Simulation summary

[r2SCAN] Ge2ZrTiO6 (space group Pm): electron effective mass m* = 1.43 m0
[HSE06] cubic NbNaO3 (remark: doubtful): electron effective mass m* = 0.41 m0
[PBEsol] BaSb3 (space group P21/c) (remark: doubtful: the gap is so narrow that the bands may be inverted): electron effective mass m* = 0.31 m0
[TASK] ZrSr2O2Se2 (space group I4/mmm, no. 139): electron effective mass m* = 0.80 m0
[HLE16] K3Ba6SbAs2O3 (space group C2/m): electron effective mass m* = 0.32 m0
[PBEsol] BaSi7P10 (space group P1), +1.6% biaxial strain in the (001) plane (remark: doubtful): electron effective mass m* = 0.34 m0
[PBEsol] y-Y2Si2O7, -0.5% biaxial strain in the (010) plane: electron effective mass m* = 0.47 m0
[HSE06] delafossite CuScO2 (space group R-3m, no. 166), +3% biaxial strain in the (11-20) plane: electron effective mass m* = 0.74 m0
[PBEsol] Cd4SSe3 (space group Pmm2, no. 25): electron effective mass m* = 0.06 m0
[r2SCAN+D3(BJ)] CO2 (space group Pa-3): electron effective mass m* = 0.71 m0
[AM05] Al2Zn3S5Se (space group R3, no. 146): electron effective mass m* = 0.21 m0
[MN12-SX] K3AsS4 (space group I-43m, no. 217), on the lattice of Rb3AsS4: electron effective mass m* = 0.40 m0
[mBJ] MnNaCs2H6 (space group P-3m1, no. 164): electron effective mass m* = 2.62 m0
[PBEsol] Ge3Si13 (space group R3m), on the lattice of Sn3Si13: electron effective mass m* = 0.28 m0
[HSE06] GeHfO3 (space group Pm-3m, no. 221), at 9 GPa: electron effective mass m* = 0.29 m0
[LDA] CaZn2O3 (space group P3m1), at 3 GPa: electron effective mass m* = 0.24 m0
[HSE06+D3(BJ)] HgGaBr4 (space group P-1): electron effective mass m* = 1.07 m0
[HSE06+D3(BJ)] C16H8N2 (space group P-1, no. 2) (remark: doubtful: the cell isn't fully relaxed): electron effective mass m* = 2.17 m0
[MGGAC] Ca4P2BrI (space group R-3m): electron effective mass m* = 0.48 m0
[optB88-vdW] CsGeO6Cl (space group P312), +1.6% uniaxial strain along [11-20]: electron effective mass m* = 0.65 m0
[HSE06] fergusonite TaLuO4 (space group C2/c, no. 15), +2% biaxial strain in the (100) plane (remark: doubtful): electron effective mass m* = 1.37 m0
[WC] TlIn2RbSe4 (space group P-6m2, no. 187) (remark: doubtful: the result may owe much to the strain of another method's geometry): electron effective mass m* = 0.11 m0
[PBEsol] Sn4Ti2SrBaO12 (space group I4mm, no. 107) (remark: doubtful): electron effective mass m* = 0.73 m0
[HSE06+D3] C12H14N4O2 (space group P2_1/c, no. 14), at 3 GPa: electron effective mass m* = 1.96 m0